Computed values

Experimentally, MnTe (P63/mmc) has a formation enthalpy of -26.2 kcal/mol (298 K, vaporisation measurements). According to DFT-PBEsol, MnTe (manganese telluride) (P6₃/mmc) has an E_form of -0.06 eV/atom.